Computed values

## the reaction H2O2* → OOH* + H* on Mo(110) precovered with 1.7 PhEt per nm², 1.75 nm² cell, PhEt: ethylbenzene
RPBE//rev-vdW-DF2 results
remark: the search may have missed a lower arrangement of the layer; only an estimate, as no saddle converged; a reactant or product has no intact minimum; the clean surface's cell may differ in width; the clean surface's value is doubtful
coverage-induced shift of the transition-state energy from its clean-surface value, both relative to the gas phase: 0.46 eV

## RhH(CO)4* dissociation into RhH(CO)3* and CO* on H-precovered Rh(111) (9.9 H/nm²), slab cell with a surface area of 1.01 nm²
RPBE//rev-vdW-DF2 results
remark: the clean surface was searched harder than the layer; the top lies below the separated reactants or products
coverage-induced shift of the transition-state energy from its clean-surface value, both relative to the gas phase: 0.17 eV

## reaction O2* → 2 O* on Ru(10-15) precovered with 0.6 cymene per nm², 1.69 nm² cell, cymene: p-cymene
r²SCAN+rVV10//rev-vdW-DF2 results
remark: the same calculation in rev-vdW-DF2 missed its lab check on clean surfaces' barriers; the search may have missed a lower arrangement of the layer; the clean surface's value is doubtful; the clean surface's cell may differ in width
coverage-induced shift of the transition-state energy from its clean-surface value, both relative to the gas phase: 0.07 eV

## dissociation of adsorbed CH3CH2OH into CH3CHOH* and H* on Ir(111) bearing 1.9 hexafluoroacetylacetonate per nm², 1.61 nm² cell, hfac: hexafluoroacetylacetonate
optB88-vdW//rev-vdW-DF2 results
remark: the same calculation in rev-vdW-DF2 missed its lab check on clean surfaces' barriers; the barrier may be too high, as the path starts above the reactants' lowest state; the clean surface's cell may differ in width
coverage-induced shift of the transition-state energy from its clean-surface value, both relative to the gas phase: -0.04 eV

## Al(C2H5)3* dissociation to Al(C2H5)2* and C2H5* on the Al-terminated Al3Ta(110) surface at a precoverage of 5.7 Br nm⁻², slab cell with a surface area of 1.4 nm²
rev-vdW-DF2 results
remark: this method missed its lab check on clean surfaces' barriers; the barrier may be far too high, as the path may not begin at the reactant's lowest pose; the layer rearranges into a higher form than its reference, and a lower one may exist; only an estimate, as no saddle converged; it binds differently on the clean surface; the clean surface's value is doubtful
coverage-induced shift of the transition-state energy from its clean-surface value, both relative to the gas phase: 0.56 eV

## reaction Cu(P(CH3)3)(acac)* → Cu(CH3C(O)CHC(CH2)O)(P(CH3)3)* + H* on Al-terminated θ-CuAl2(001) precovered with 15.9 Al per nm², 1.83 nm² cell, acac: acetylacetonate
optB88-vdW//rev-vdW-DF2 results
remark: the same calculation in rev-vdW-DF2 missed its lab check on clean surfaces' barriers; the surface itself rearranges; the clean surface was searched harder than the layer; it binds differently on the clean surface
coverage-induced shift of the transition-state energy from its clean-surface value, both relative to the gas phase: 0.39 eV

## the reaction TiCpCl3* → TiCl3* + (Cp)* on Al-terminated Al3Ti(110) precovered with 5.0 C2H5 per nm², 1.4 nm² cell
r²SCAN+rVV10//rev-vdW-DF2 results
remark: the same calculation in rev-vdW-DF2 missed its lab check on clean surfaces' barriers; the program warned about an electronic state; the layer rearranges into a higher form than its reference, and a lower one may exist; a lower path, on which other bonds change too, may exist; it binds differently on the clean surface; the clean surface's value is doubtful
coverage-induced shift of the transition-state energy from its clean-surface value, both relative to the gas phase: 3.66 eV

## the reaction MoBr4* + H* → MoBr3* + HBr* on Si-terminated Mo3Si(110) precovered with 14.8 H per nm², 1.35 nm² cell
optB88-vdW//rev-vdW-DF2 results
remark: the same calculation in rev-vdW-DF2 missed its lab check on clean surfaces' barriers; the barrier may be too high, as the path starts above the reactants' lowest state; the layer rearranges into a higher form than its reference, and a lower one may exist; the clean surface's value is doubtful
coverage-induced shift of the transition-state energy from its clean-surface value, both relative to the gas phase: 1.49 eV